At the HSE06 level, Bi$_4$Mg$_2$Ba$_3$ in C2/m shows a calculated E$_g$^SOC of 0.00 eV.

According to r2SCAN, Ga$_3$CoY$_3$Si$_2$ in P$\bar{6}$2m has an Y 4d PDOS at E$_F$ (states/eV/Y atom) of 0.36, a Co 3d PDOS at E$_F$ (states/eV/Co atom) of 0.35, a Ga 4s PDOS at E$_F$ (states/eV/Ga atom) of 0.012, a Ga 4p PDOS at E$_F$ (states/eV/Ga atom) of 0.11 and a Si 3p PDOS at E$_F$ (states/eV/Si atom) of 0.081.

At the r2SCAN level, AlGaHf$_2$ in Amm2 shows a Bader partial charge averaged over Hf sites of 1.03 e, a Bader partial charge averaged over Ga sites of -1.75 e and a Bader partial charge averaged over Al sites of -0.30 e.

According to r2SCAN, Zr2AgGa2 in P4/mbm has a Zr 4d PDOS at E$_F$ (states/eV/Zr atom) of 0.86, an Ag 4d PDOS at E$_F$ (states/eV/Ag atom) of 0.13, a Ga 4s PDOS at E$_F$ (states/eV/Ga atom) of 0.027 and a Ga 4p PDOS at E$_F$ (states/eV/Ga atom) of 0.31.

According to r2SCAN, D022 Ni$_3$V in I4/mmm has an ε$_2$^inter(3 eV) of 19 and an ε$_2$^inter(5 eV) of 6.1.

According to r2SCAN, CuHPO$_3$·2H$_2$O in P2$_1$2$_1$2$_1$ has an elastic tensor component C$_{44}$ of 19.9 GPa, an elastic tensor component C$_{55}$ of 26.3 GPa and an elastic tensor component C$_{66}$ of 33.5 GPa.

At the r2SCAN level, AlCoFe$_2$ in P4mm shows an ε′(633 nm) of 5.5 and an imaginary permittivity ε″ at 633 nm of 27.

According to r²SCAN+rVV10, Cd2PdCl8 in C2/m has a d$_{NN}$(Pd–Cl) of 2.33 Å and a d$_{NN}$(Cd–Cl) of 2.42 Å.

At the r²SCAN+U level, VFeSr$_2$O$_6$ in P4/mmm shows a Bader partial charge averaged over Sr sites of 1.63 e, a Bader partial charge averaged over Fe sites of 1.90 e, a Bader partial charge averaged over V sites of 2.36 e and a Bader partial charge averaged over O sites of -1.25 e.

At the r2SCAN level, Cu$_2$AsS$_3$ in Cmc2$_1$ shows a reflectivity (450 nm) of 29 %, a reflectivity (550 nm) of 24 %, a reflectivity (633 nm) of 17 % and a reflectivity (650 nm) of 18 %.

According to r²SCAN+U, PuMnPbO$_5$ in P$\bar{1}$ has a μ_0M_s of 0.65 T.

According to r²SCAN + spin-orbit coupling, GaBiGeO$_5$ in C2/c has a valence-band spin splitting of 0.00 meV, a valence-band spin-splitting coefficient α of 0.00 eV Å, a spin splitting of the conduction band of 0.00 meV and a spin-splitting parameter α of the conduction band of 0.00 eV Å.

At the r2SCAN level, SnCuIrNi in F$\bar{4}$3m shows a d$_{NN}$(Ir–Cu) of 2.64 Å, a d$_{NN}$(Ni–Cu) of 2.64 Å and a d$_{NN}$(Ni–Sn) of 2.64 Å.

According to r²SCAN+U, ZnCrVO4 in Imma has a band gap pressure coefficient of -9.3 meV/GPa, a calculated volume deformation potential of the band gap a$_V$ of 1.81 eV, a calculated derivative of the smallest direct gap with respect to ln V of 1.24 eV, a slope of ln(magnetic moment) vs. ln(volume) of 0.23 and a bulk modulus of elasticity of 194 GPa.

According to r²SCAN+rVV10, TiGeSe$_3$ in Pnma has an n-type DOS effective mass of 2.1 m₀, an effective density of states in the conduction band at 300 K of 7.9e+19 cm⁻³, a ΔE to next CB of 0.00 eV, an effective mass of holes of 0.80 m₀, a hole DOS effective mass of 1.6 m₀ and a valence-band effective DOS at 300 K of 5.2e+19 cm⁻³.

At the r2SCAN level, SrRh12B6 in R-3m shows an unscreened Drude plasma energy of 3.21 eV, a minimum unscreened ħω_p over polarizations of 3.01 eV, a ħω of the lowest plasmon of 20.23 eV, a Q$_{LSP}$ (−ε′/ε″) at 633 nm of 0.23, a solar absorptivity of the opaque material of 37 % and a daylight transmission at 10 nm thickness of 21 %.

According to r2SCAN, Ir2AuB2 in I4/mmm has an ε′(633 nm) of 2.8 and an imaginary permittivity ε″ at 633 nm of 29.

According to r2SCAN, TiULiS$_4$ in Imma has a DOS at the Fermi level (SOC included) of 0.52 per eV per atom.

According to r2SCAN, Ir$_3$Rh$_2$ in I4/mmm has an elastic tensor component C$_{11}$ of 639 GPa, an elastic tensor component C$_{12}$ of 153 GPa, an elastic tensor component C$_{13}$ of 232 GPa, an elastic tensor component C$_{33}$ of 547 GPa, an elastic tensor component C$_{44}$ of 241 GPa and an elastic tensor component C$_{66}$ of 167 GPa.

According to r²SCAN+rVV10, Ba6Sb3O in Cmc21 has an elastic tensor component C$_{44}$ of 7.2 GPa, an elastic tensor component C$_{55}$ of 8.0 GPa and an elastic tensor component C$_{66}$ of 3.7 GPa.

According to r2SCAN, GaMn$_5$ in Cmmm has a volume of 14.6 A^3/atom.

According to r2SCAN, Sn$_2$AuMn in P$\bar{3}$m1 has an absolute local spin moment on Mn including SOC of 3.92 Bohr magnetons.

At the r2SCAN level, TlKF$_3$ in P$\bar{1}$ shows a F 2p orbital occupancy per atom of 5.7 and a DOS-weighted average of E − E$_{VBM}$ over occupied F 2p states of -2.65 eV.

According to r²SCAN+rVV10, CdI2-type NiTe$_2$ has a resistivity–mean free path product along the worst axis of 14.2 ×10⁻¹⁶ Ω m².